When the (10-10) facet of cesium potassium sodium phosphide CsKNaP (P-3m1) (13.5 Å slab) is calculated with HSE06 (remark: doubtful: the result may have an error that comes from the set-up or the analysis), the calculated band gap is 0.35 eV.
We ran r2SCAN on the (110) facet of intermetallic Ir3InAl2 (P4/mmm) (10.5 Å slab) and found that its surface energy is 2.00 J/m².
We ran HSE06 on Ca substituting for Ba (7-fold site) in orthorhombic barium orthosilicate (1 in every 8 substituted) (remark: doubtful: it includes the strain energy of another functional's geometry) and found that its substitution energy is 0.03 eV.
We ran r2SCAN on intermetallic ScCoPtGa (F-43m) and found that its net moment is 0.27 μB per atom.
When intermetallic Ru5Ni3 (P3m1) is calculated with HSE06, the calculated band gap is 0.00 eV.
When intermetallic LaRuIrGa2 (I-4m2) is calculated with MACE-MPA-0 (machine-learned potential), the lowest optical phonon at the zone centre (negative if imaginary) is 68.44 cm⁻¹.
We ran r2SCAN+D3(BJ) on the (11-20) facet of ordered ZnS0.25Se0.5Te0.25 (R3m) (8.0 Å slab) and found that its electron affinity is 3.40 eV.
When Si substituting for Ge in barium iridium germanide BaIrGe (P4/nmm) (1 in every 16 substituted) is calculated with PET-MAD-S 1.6 (machine-learned potential), the substitution energy is -0.50 eV.
When SrSbAsO6 (P312) is calculated with r2SCAN, the lattice constant a is 5.089 Å and the lattice constant c is 5.419 Å.
When the (100) facet of intermetallic AuPb3 (I-42m) (9.0 Å slab) is calculated with HSE06 (remark: doubtful: it includes the strain energy of another functional's geometry), the surface energy is 0.49 J/m².
When a nanosheet of thallium zirconium selenide Tl4ZrSe4 (C2/m) (1 monolayer) is calculated with HSE06, the calculated band gap is 1.84 eV.
When a neutral Ti-on-Zr antisite in ZrTiSn (P31m) (27-atom cell) is calculated with r2SCAN, the mean outward shift of the defect site's first shell of neighbours is -0.023 Å and the largest shift of a host atom is 0.061 Å.
We ran r2SCAN on ZrTi3N (Pm-3m) and found that its lattice constant a is 4.240 Å.
We ran HSE06 on the (010) facet of Rb2HOCl (P21/m) (4.4 Å slab) and found that its ionization potential is 5.66 eV.
When Ge substituting for Ga (6-fold site) in intermetallic Y3Cu2Ga9 (C2/m) (1 in every 18 substituted) is calculated with r2SCAN, the density of states within about 0.4 eV of the Fermi level is 0.298 states/eV per atom.
We ran HSE06 on the cadmium mercury zinc sulfide Cd3Hg2Zn2S7 (R3m) and found that its energy of formation is -0.66 eV per atom.